{"compound": "Al2SbAs", "space_group": "P-4m2", "system": "Nb on Al's site, an ordered alloy", "method": "r²SCAN+rVV10 with HSE06 band edges", "remark": "such peaks were too low in GaN", "emission peak energy for radiative electron capture in charge state +1 [eV]": 0.79}
{"compound": "w-aluminium nitride", "system": "substitutional Y impurity at the Al site adjacent to a substitutional Be impurity at the Al site (Y_Al–Be_Al), global-minimum configuration found for each charge state", "method": "DD-r²SCAN", "remark": "not checked against measurements", "relaxation volume in charge state -1 with the Fermi level at the valence band maximum [Å^3]": 8.8, "charge-state -1 relaxation volume, Fermi level pinned to the conduction band edge [Å^3]": 1.8, "sensitivity of the defect formation energy to biaxial tensile strain in the (001) plane, charge state -1, electron chemical potential at the VBM [meV/%]": -374, "strain derivative of the defect formation energy for uniaxial stress along [100] (tensile strain positive), charge state -1, EF at the VBM, minimum over defect orientations [meV/%]": -140, "strain coefficient of the formation energy (tension positive) for uniaxial loading along [100] with free lateral relaxation, most positive over orientations, charge -1, Fermi level at EV [meV/%]": -119}
{"compound": "the reaction HCOOH* → CHOH* + O* on Ir(111) precovered with 1.9 hfac per nm²", "system": "1.61 nm² cell, hfac: hexafluoroacetylacetonate", "method": "RPBE//rev-vdW-DF2", "remark": "the clean surface's cell may differ in width", "ΔETS relative to the clean surface (gas-phase reference for both) [eV]": 0.58}
{"compound": "zinc- and tungsten-codoped wurtzite GaN, with 37.5% and 12.5% of cation sites occupied, respectively", "system": "stress-free, Ga24Zn18W6N48 SQS supercell, one configuration", "method": "HSE06 hybrid DFT", "remark": "not checked against measurements", "static dielectric constant in the c-plane, strain-clamped": 12.56, "εzz (static, z ∥ c) at constant strain": 16.36}
{"compound": "pristine tantalum (110) substrate", "system": "B atom (in BCl2; bonded to 2 Cl, and to 3 Ta of the surface) of the adsorbed product of the step BCl3 → BCl2* + Cl*, adsorbed at an areal density of 0.81/nm²", "method": "PBEsol ΔSCF on r²SCAN+rVV10 geometries", "remark": "its lab check passed, but had no case like this; the product may have lower forms", "B 1s core-level binding energy relative to EF (calibrated against one experimental peak) [eV]": 189.89}
{"compound": "[Bi(C2HO4)(H2O)6]²⁺ dissolved in water", "system": "dodecahedral, singlet, ligand bound by 2 carboxyl O, protonated at carboxyl O; ligand, in any protonation state: oxalate", "method": "ωB97M-V/SMD//B3LYP-D4 with no outer waters", "HOMO energy [eV]": -10.598, "LUMO eigenvalue (state may have diffuse character) [eV]": 0.181, "implicit solvation energy [kJ/mol]": -960.8, "electric dipole moment with respect to the center of mass [D]": 17.07}
{"compound": "reaction Cu(hfac)(vtms)(g) + 7/2 N2O(g) → Cu(s) + vtms(g) + 5/4 CF4(g) + 7/4 CO2(g) + 2 CO(g) + 7/2 N2(g) + HF(g)", "system": "hfac: hexafluoroacetylacetonate, vtms: vinyltrimethylsilane, SiC5H12", "method": "optB88-vdW//rev-vdW-DF2", "remark": "this method missed its lab check, putting depositions too far uphill", "ΔE_rxn (electronic) [eV]": -7.47, "reaction free energy at 200 °C with each gas at 1 bar [eV]": -12.35, "reaction free energy at 300 °C with each gas at 1 bar [eV]": -13.27, "reaction free energy at 400 °C with each gas at 1 bar [eV]": -14.19}
{"compound": "α-cristobalite SiO2(101) with a single-silanol surface concentration of 4.9 × 10¹⁴ cm⁻²", "system": "reaction O-In(acac)2* + H2O → O-In(OH)(acac)* + Hacac (co-reactant's ligand exchange; following O-H* + In(acac)3 → O-In(acac)2* + Hacac; the grafted In is bonded to one O and one OH of the surface), lateral cell size 1.63 nm²", "method": "transition-state theory on RPBE//r²SCAN+rVV10", "remark": "r2SCAN+rVV10 missed its lab check on barriers; a higher saddle may lie on the way; a lower path may exist; the products lie above the transition state", "log10 of the pseudo-first-order rate constant (s⁻¹) for reaction of a free site with the gas at 1 Torr and 100 °C": -1.7, "log10 of the pseudo-first-order rate constant (s⁻¹) for reaction of a free site with the gas at 1 Torr and 200 °C": -1.1, "log10 of the pseudo-first-order rate constant (s⁻¹) for reaction of a free site with the gas at 1 Torr and 300 °C": -0.7, "log10 of the pseudo-first-order rate constant (s⁻¹) for reaction of a free site with the gas at 1 Torr and 400 °C": -0.4, "lg(k/s⁻¹) for passage over the barrier from the adsorbed state at 100 °C": 6.3, "lg(k/s⁻¹) for passage over the barrier from the adsorbed state at 200 °C": 7.7}